A C–Zr defect pair (C_Al–Zr_Al) in corundum (aluminum oxide) (charge +1, spin 1/2, about C3 symmetry, nucleus: C with 3 O at 1.39 Å, part of the defect and with the most spin) was studied in HSE06 hybrid DFT (remark: this charge is never the stable one), where its principal ¹³C hyperfine value (smallest in size) equals 419 MHz, its principal ¹³C hyperfine value (middle in size) equals 419 MHz, its principal ¹³C hyperfine value (largest in size) equals 646 MHz and its core-polarization part of the isotropic ¹³C hyperfine coupling equals -79.1 MHz. Within DD-RSH-CAM, a substitutional Pb impurity at the Hf site in ordered Hf0.5Zr0.5O2 [P21] (alloy with ordered site occupancies) is found to have a distance from the Pb atom to its nearest neighbour, O (charge 0) of 2.06 Å, a displacement of the Pb atom from the lattice site (charge 0) of 0.05 Å, a distance from the Pb atom to its nearest neighbour, O (charge -2) of 2.25 Å and a displacement of the Pb atom from the lattice site (charge -2) of 0.13 Å. Within rev-vdW-DF2, surface-bound Ni(CO) on aluminum-terminated Ni2Al3(10-11) (remark: this method missed its lab check) is found to have a formation energy (against Ni(s), CH4(g), H2O(g) and H2(g)) of 0.78 eV. Within r2SCAN meta-GGA, Co replacing Ni at the Σ9 (221) symmetric tilt boundary about [1-10] in CsCl-type NiAl (Ni substitutional site, 1.3 Å off the boundary plane, 1 solute/0.74 nm²) (remark: not checked against measurements) is found to have a segregation energy from a substitutional site in bulk NiAl (negative if bound) of 0.41 eV. Within HSE06-D3(BJ)//r²SCAN+rVV10 with a ωB97M-V cluster correction, the etch step (*Si)2(*SiI)SiI + HF(g) → (*Si)2SiIF + *SiHI (HF breaking the Si-Si dimer bond) on Si(100)-2×1 with the dangling bond of every dimer atom saturated by one I (simulation cell of 1.18 nm²) (remark: r2SCAN+rVV10 missed its lab check on barriers; a higher saddle may lie on the way; a lower path may exist; includes the strain of a crowded layer) is found to have an activation barrier (from the adsorbed state) of 2.58 eV, a transition-state energy (relative to the separated reactants) of 2.37 eV and a reverse barrier of 2.23 eV. A Bi–P defect pair (Bi_Ge–P_Ge) in diamond-cubic germanium (at the measured lattice, charge +1, spin 1/2, about Cs symmetry, nucleus: Ge with 4 Ge at 2.44 to 2.45 Å, 5.95 Å from the atom with the most spin, mean of 2 alike) was studied in HSE06 hybrid DFT (remark: this charge is never the stable one), where its net spin on the atom (in its Voronoi cell) equals 0.011 electrons, its net s spin on the atom (in its PAW sphere) equals 0.003 electrons and its net p spin on the atom (in its PAW sphere) equals 0.003 electrons. wurtzite AlN with Zn on 16.7% of the cation sites and Zr on 16.7% of the cation sites ((0001) film at -3% biaxial strain, one quasi-random Al32Zn8Zr8N48 cell, uniform polarization reversal through the layered hexagonal structure) was studied in r2SCAN meta-GGA (remark: not checked against measurements), where its switching barrier equals 505.5 meV per formula unit, its energy of the reversed state relative to the start, with the dopants left in place equals -7.5 meV per formula unit and its spontaneous polarization (half the charge switched along c) equals 135.5 μC/cm². Within HSE06 + transition-state theory with a kT/h prefactor, a normal Si-N bond near the interface of a nitrided SiO2 layer on the polar faces of 4H-SiC (1.6 Å into the amorphous SiO2 from interface 1, the Si face, (0001), of 4H-SiC against nitrided SiO2, total charge 0, reaction: Si-N + H2O → Si-OH + H-N) (remark: one path at one site in one model; may include a change elsewhere in the stack; not checked against measurements) is found to have a log10 of the zero-point-corrected forward rate per second (at 125 °C) of -2.1, a log10 of the zero-point-corrected forward rate per second (at 400 °C) of 4.3, a log10 of the zero-point-corrected reverse rate per second (at 125 °C) of 2.3 and a log10 of the zero-point-corrected reverse rate per second (at 400 °C) of 6.9. Within transition-state theory on RPBE, a single Zn adatom at an A step (with a square microfacet) of Co(0001) (remark: the same calculation in r2SCAN+rVV10 missed its lab check on barriers) is found to have a rate per path of descending the step by a hop (25 °C) of 1e+08 s⁻¹, a rate per path of descending the step by a hop (100 °C) of 7.5e+08 s⁻¹, a rate per path of descending the step by a hop (250 °C) of 7.2e+09 s⁻¹ and a rate per path of descending the step by a hop (400 °C) of 2.5e+10 s⁻¹. An O atom (neighbours Zn at 1.95 Å (which has 4 O), In at 2.05 Å (5 O), In at 2.06 Å (6 O)) in amorphous In-Ga-Zn oxide (In:Ga:Zn = 3:1:2) (defect-free, quenched sample 7, 1 eV broadening, energy scale calibrated to ZnO's measured peak) was studied in r²SCAN with a full core hole (remark: not checked against measurements; a learned potential made the glass), where its peak cross-section of the O K-edge absorption (1st of 2 peaks) equals 0.89 Mb and its peak cross-section of the O K-edge absorption (2nd of 2 peaks) equals 0.90 Mb. Within HSE06 on r²SCAN geometries, an In atom (bonded to 6 O at 2.03 to 2.62 Å) in amorphous oxide with a metal composition of In:Ga:Zn = 3:2:1 (pristine structure from quench run 6) (remark: such values missed their lab check, which had only other elements; a learned potential made the glass; the sign means little, as η is near 1) is found to have a quadrupole coupling C_Q of ¹¹⁵In of -302 MHz. CH3N(CH2)CH3(ads) → CH3N(CH)CH3(ads) + H(ads) on RuAl(110) with mixed Al/Ru termination was studied in RPBE//rev-vdW-DF2, where its activation barrier from the adsorbed reactant equals 0.25 eV.